First-principles data

TiSi/Ga2AsSb(001) was studied in r²SCAN with HSE06 band edges (remark: this method failed a lab check: a barrier's change between two contacts on one III–V crystal; this method failed a lab check: a barrier's change between two nitrides or other such compounds on Si or Ge), where its electron Schottky barrier equals 0.19 eV and its hole Schottky barrier equals 0.22 eV. Within r²SCAN+rVV10, VN(100) covered by TaN(10-10) (P-6m2) is found to have a work of separation of 3.17 J/m2, a shortest film–substrate distance of 2.05 Å and a ΔΦ (film relative to the substrate) of 1.70 eV.